With r2SCAN+rVV10, without spin-orbit coupling, over all directions, we obtain for GeSe<sub>2</sub> (space group Fdd2, #43) a mean electron effective mass of 1.59 electron masses.

Calculations on K<sub>12</sub>SiTe<sub>3</sub>F<sub>10</sub> (space group R-3m, #166) with HSE06 hybrid DFT yield a calculated least direct gap of 3.40 eV, a calculated band gap with spin-orbit coupling of 3.18 eV, a density of 2.91 g/cm³ and an energy above competing phases of 10 meV/atom.

With DFT-LDA, we obtain for a SrCa<sub>2</sub>CuZn<sub>2</sub>Si<sub>3</sub>(011) slab (space group Cmcm, #63) a surface energy of 1.07 J/m².

Calculations on Fe3Al13 (space group R3c) with r2SCAN meta-GGA yield a spin polarisation of the current, negative for the minority spin of 0.00 %, a lowest plasma frequency of any direction of 1.67 eV, a highest plasma frequency of any direction of 2.40 eV, a resistivity times mean free path of 32.7 10⁻¹⁶ Ω m², a resistivity times mean free path, along the best axis of 22.2 10⁻¹⁶ Ω m² and a resistivity times mean free path, along the worst axis of 42.9 10⁻¹⁶ Ω m².

With r2SCAN+rVV10, we obtain for In<sub>4</sub>SnBi<sub>4</sub> (space group I4/m, #87) a calculated band gap of 0.00 eV.

Calculations on the (100) surface of Ta35WN18 (space group Cm) with DFT (PBEsol) yield a surface energy of 3.15 J/m².

With r2SCAN+rVV10, we obtain for YInTe<sub>2</sub> (space group P6<sub>3</sub>/mmc, #194) an energy above competing phases of 27 meV/atom.

Calculations on Nb<sub>2</sub>GeB<sub>2</sub> (space group Pmmn, #59) with r2SCAN meta-GGA yield a shear modulus of 173 GPa and a Young's modulus of 413 GPa.

Calculations on NaMo<sub>8</sub>In (space group P4/nmm, #129) with r2SCAN+rVV10 yield a formation energy of 0.03 eV per atom.

With r2SCAN+rVV10, we obtain for Mg2Be3Te5 (space group P21) a volume of 26.4 Å³ per atom.

Calculations on Sr4Nd4Ga3AlO16 (space group C2) with rev-vdW-DF2 yield a density of 6.45 g/cm³.

Calculations on calcite-type ScBO<sub>3</sub> with DD-RSH-CAM yield a calculated excess of the least direct gap over the band gap by DD-RSH-CAM of 0.03 eV.

With r2SCAN meta-GGA, we obtain for a SrSc<sub>3</sub>InO<sub>2</sub>(001) slab (space group P4/nmm, #129) a work function of 2.26 eV.

Calculations on ScFeSi<sub>2</sub> (space group Pbam, #55) with r2SCAN meta-GGA yield a calculated band gap of 0.00 eV.

With r2SCAN meta-GGA, we obtain for Mn<sub>3</sub>P (space group I-4, #82) a shear modulus of 62 GPa and a Young's modulus of 147 GPa.

Calculations on Cu15In8GaAl8S32 (space group P-4) with r2SCANh yield a calculated band gap of 1.30 eV.